Computed values

La2Pd6Al (P-3m1), (10-10) surface, 5.0 Å film by HSE12s → work function 3.56 eV